Computed values

dissociation of adsorbed (CH3)2NNH2 into adsorbed CH3N(CH2)NH2 and H on F-precovered Ir(111) (11.6 F atoms per nm²), periodic surface cell of 1.03 square nanometres / rev-vdW-DF2 (remark: this method missed its lab check on clean surfaces' barriers; any barrier to entering the layer is left out) / energy of the transition state relative to the gas-phase reactant -3.57 eV
splitting of chemisorbed HF into fluorine and hydrogen adatoms on Mo(110) pre-covered by fluorine at 10.7 atoms/nm², periodic surface cell of 1.12 square nanometres / RPBE//rev-vdW-DF2 (remark: the layer has a lower arrangement that the search missed; the layer rearranges into a higher form than its reference, and a lower one may exist; any barrier to entering the layer is left out) / energy of the transition state relative to the gas-phase reactant 0.41 eV
CH3CH2OH(ads) → CH3CH2O(ads) + H(ads) on Ru(0001) at a PhEt precoverage of 1.3 nm⁻², 1.59 nm² cell, PhEt: ethylbenzene / rev-vdW-DF2 (remark: this method missed its lab check on clean surfaces' barriers; any barrier to entering the layer is left out) / energy of the transition state relative to the gas-phase reactant -0.02 eV
CH4(a) → CH3(a) + H(a) on the Rh(111) facet / RPBE//rev-vdW-DF2 / energy of the transition state relative to the gas-phase reactant 1.03 eV